First-principles data

According to PBE0-D3(BJ)//ωB97X-D3(BJ), gaseous SnClBr2 (name: dibromochlorotin) (remark: not checked against measurements) has a vertical IP of 9.19 eV, an adiabatic ionisation energy of 8.39 eV, an electron affinity at the fixed neutral geometry of 3.22 eV, an EA_adiab of 3.94 eV and a vertical electron detachment energy of the anion of 4.31 eV. At the CCSD(T)//ωB97X-D3(BJ) level, gaseous i-C4H10 (name: isobutane) shows a vertical IP of 11.71 eV and an adiabatic ionisation energy of 10.41 eV. At the CCSD(T)//ωB97X-D3(BJ) level, gaseous CH3 (name: methyl radical) (remark: not checked against measurements) shows a vertical IP of 9.77 eV and a vertical electron detachment energy of the anion of 0.38 eV. At the ωB97M-V//ωB97X-D3(BJ) level, gaseous MoOCl(NMe2) (name: chloro(dimethylamido)oxomolybdenum) (remark: not checked against measurements; a ground state's spin is unsure) shows a vertical IP of 7.90 eV, an adiabatic ionisation energy of 7.49 eV, an electron affinity at the fixed neutral geometry of 1.21 eV and an EA_adiab of 1.45 eV. According to CCSD(T)//ωB97X-D3(BJ), gaseous GaMe2(OH) (name: hydroxodimethylgallium) (remark: not checked against measurements) has a vertical IP of 10.09 eV and an adiabatic ionisation energy of 9.22 eV. At the B2GP-PLYP-D3(BJ)//ωB97X-D3(BJ) level, gaseous VS2 (name: vanadium disulfide) (remark: not checked against measurements; the double hybrid and the other functionals disagree; spin-contaminated) shows a vertical IP of 9.46 eV. According to CCSD(T)//ωB97X-D3(BJ), gaseous Ta(OMe)2 (name: dimethoxotantalum) (remark: not checked against measurements; a ground state's spin is unsure) has a vertical IP of 6.82 eV, an adiabatic ionisation energy of 6.67 eV, an electron affinity at the fixed neutral geometry of 0.25 eV, an EA_adiab of 0.36 eV and a vertical electron detachment energy of the anion of 0.45 eV. At the ωB97M-V//ωB97X-D3(BJ) level, gaseous Hf(SMe)4 (name: tetrakis(methanethiolato)hafnium) (remark: not checked against measurements) shows a vertical IP of 8.86 eV, an adiabatic ionisation energy of 8.25 eV, an electron affinity at the fixed neutral geometry of 0.43 eV, an EA_adiab of 1.02 eV and a vertical electron detachment energy of the anion of 1.39 eV.